Calculated properties

| Formula | Symmetry | System | Functional | Remark | Result |
|---|---|---|---|---|---|
| tetragonal Mg<sub>3</sub>BeN<sub>2</sub>O | P4/mmm | - | WC | - | calculated band gap 1.21 eV |
| Al5PBi2Sb2 | Imm2 | - | PET-OMat-S (machine-learned potential) | without LO-TO splitting | highest zone-center phonon frequency 354 cm⁻¹ |
| monoclinic Cs<sub>2</sub>SrMg<sub>2</sub>S<sub>4</sub> | C2/m | +1.6% biaxial strain in the (001) plane | hybrid DFT (HSE06) | - | calculated smallest direct gap 3.695 eV; energy relative to the unstrained cell 2.917 meV/atom; mean in-plane stress, positive in tension 0.950 GPa |
| trigonal SrCaAu<sub>2</sub>Ga<sub>2</sub> | P-3m1 | - | DFT (PBEsol) | - | resistivity times mean free path, ρλ (along c) 18.15 10⁻¹⁶ Ω m² |
| tetragonal InSb<sub>2</sub>O<sub>4</sub>Br | P4/mmm | - | DFT (r2SCAN) | - | lowest optical phonon at the zone centre (negative if imaginary) 55.76 cm⁻¹ |
| AuCd2Ga | R3m | - | DFT (PBEsol) | - | resistivity times mean free path, ρλ (along c) 10.85 10⁻¹⁶ Ω m² |
| monoclinic MoWGe<sub>2</sub>Si<sub>2</sub> | C2/m | - | hybrid DFT (HSE06) | - | formation energy -0.23 eV per atom |
| Hf3ZrRh2 | P4mm | - | HISS | - | calculated band gap 0.00 eV |